Calculated properties

Hf3FeRh2 (P4/mmm) (+2.4% biaxial strain in the (001) plane) was studied in MS2, where its total magnetic moment per atom equals 0.13 Bohr magnetons per atom.